Simulation summary

According to PBEsol, a Sr dopant on a Cs site in tetragonal Cs2PdI2Cl4 in I4/mmm (substituted fraction x = 1/8) has an energy of substitution of -1.7 eV.

According to LDA, B substituting for Si (site 1 of 10) in SnSi5 in P3m1 (1 in 30) (remark: doubtful: it includes the strain energy of another functional's geometry) has an energy of substitution of 0.1 eV.

At the LDA level, Cd substituting for Al in Nb2Cr3Al in R-3m (1 in 4) (remark: doubtful: it includes the strain energy of another functional's geometry) shows an energy of substitution of 2.3 eV.

At the PET-OMAD-S (machine-learned potential) level, Zr substituting for In in rock-salt InAs in Fm-3m (1 in 16) shows an energy of substitution of -1.5 eV.